Computed values

Q: What does r²SCAN give for B2 LuRh?
A: The shear modulus is 53 GPa and the Young's modulus is 140 GPa.

Q: What does HSE give for zinc-blende AlP in F-43m?
A: The calculated band gap is 2.28 eV.
Experiment gives it a band gap of 2.4 eV (300 K).

Q: What does RPBE give for a (211)-oriented surface of ScCu₄P₂ in P4₂/mnm, no. 136?
A: The adsorption energy of H by RPBE is -0.37 eV, the adsorption energy of CH3 by RPBE is 0.74 eV and the adsorption energy of H less that of CH3 by RPBE is -1.11 eV.

Q: What does r²SCAN give for MoPt₃ in C2/m, no. 12?
A: The density is 18.64 g/cm³, the energy above competing phases is 2 meV/atom, the cohesive energy is 5.99 eV/atom and the states at Fermi level is 0.67 per eV per atom.

Task: estimate the GGA-PBEsol result for ScAl in I-4m2, no. 119 (remark: the magnetic order is undecided).
Answer: largest atomic moment 0.34 μB, magnetisation 0.00 T, size of the spin polarisation at Fermi level 0.00 % and lead of parallel spins over the best other order -2 meV per magnetic atom

Task: estimate the r²SCAN result for KHf₅Ta₃Sb₄S₂₄ in P312, no. 149.
Answer: density 4.17 g/cm³, energy above competing phases 23 meV/atom and cohesive energy 4.89 eV/atom

Q: What does r²SCAN give for MoPt2-type VNi₂?
A: The calculated band gap is 0.00 eV.

Task: estimate the r2SCAN+D4 result for U₄V₂O₁₃(SeO₄)₄ in P-1, no. 2.
Answer: volume 15.3 Å³ per atom

Q: What does HSE06+D3 give for Cu2SiSeS2 in Cmc21?
A: The calculated band gap is 2.32 eV.

Task: estimate the G₀W₀@r2SCAN result for Ca₃PbS₄ in C2/m, no. 12 (start: r²SCAN).
Answer: least direct gap by G0W0 from r2SCAN 3.77 eV and excess of the least direct gap over the band gap by G0W0 from r2SCAN 0.06 eV

Q: What does r²SCAN give for Fe₄Ni₅Pt₃ in Pmmm, no. 47?
A: The volume is 12.4 Å³ per atom.

Task: estimate the r2SCANh result for La₃Bi₂Ga₃O₁₂ in Ia-3d, no. 230.
Answer: calculated band gap 3.03 eV

Task: estimate the a fit to the RPA's screening (on r2SCAN's bands) result for LiCa₂ZnAsTe₂ in R3m, no. 160.
Answer: inverse range of the screening 1.18 Å⁻¹

Q: What does r2SCAN+U, scaled to measurement give for MgBe₂F₆ in C2, no. 5?
A: The energy of Mn²⁺'s emission from r2SCAN+U is 2.50 eV.

Q: What does r²SCAN give for Y₇Co₆Al₅ in Pmn2₁, no. 31?
A: The bulk modulus is 72 GPa.

Task: estimate the r²SCAN result for a (101)-oriented surface of Co₂FeAl in P4/mmm, no. 123.
Answer: surface energy 2.83 J/m²

Task: estimate the r²SCAN result for Na₂Ca₄(O₂)₅ in P2₁/c, no. 14.
Answer: volume 12.5 Å³ per atom

Q: What does revTPSS give for KMo₅Se₂S₈ in P-1, no. 2?
A: The formation energy is -0.83 eV per atom.

Q: What does r2SCAN+U give for a neutral missing oxygen atom (VO) in Lu₂Co(SeO₄)₂(TeO₃)₂ in P-1, no. 2 (O-rich)?
A: The formation energy is 1.36 eV.

Q: What does r²SCAN give for a (11-20)-oriented surface of Zr₄V₂W₃Re₃ in R-3m, no. 166?
A: The surface energy is 3.11 J/m².

Task: estimate the r²SCAN result for Cs₁₁La₁₃N₂S₂₃ in Pm, no. 6.
Answer: bulk modulus 37 GPa

Task: estimate the r2SCAN+U result for V₅O₁₂ in C2, no. 5.
Answer: shear modulus 26 GPa and Young's modulus 66 GPa

Q: What does r²SCAN give for lead monoxide (PbO) in I4/mmm, no. 139?
A: The formation energy is -1.23 eV per atom.
Experimentally, PbO (phase not stated) has a formation enthalpy of -217.32 kJ/mol, or -1.1262 eV/atom (298.15 K).

Q: What does r²SCAN give for the (311) surface of ScCuAl2 in Fm-3m (another cut) (remark: perhaps lowered by a distortion)?
A: The surface energy is 0.82 J/m².

Q: What does r²SCAN give for Ni₃₇B₃₆ in C2, no. 5?
A: The formation energy is -0.18 eV per atom.

Task: estimate the r²SCAN result for a (11-22)-oriented surface of Ca₆IrCu₅As₆ in P-62m, no. 189.
Answer: adsorption energy of whole CH4 in r2SCAN -0.16 eV

Q: What does HSE give for monoclinic Y₂MoO₆?
A: The calculated band gap is 3.43 eV.

Q: What does r²SCAN give for LaCuSb₂ in P4/nmm, no. 129?
A: The volume is 25.1 Å³ per atom.

Q: What does r2SCAN+rVV10 give for MgGa₂Te₄ in R-3m, no. 166?
A: The shear modulus is 17 GPa and the Young's modulus is 44 GPa.

Task: estimate the r2SCAN+U result for MoO(PO4) in P4/n (remark: the magnetic order is undecided).
Answer: largest atomic moment 0.43 μB, magnetisation 0.14 T and lead of parallel spins over the best other order 0.0 meV per magnetic atom

Q: What does r2SCAN+U give for CsCu3Co4Ge2O12 in P321?
A: The elongation of the equilibrium shape is 1.

Q: What does r²SCAN give for CeHfO₄ in C2/c, no. 15?
A: The bulk modulus is 152 GPa.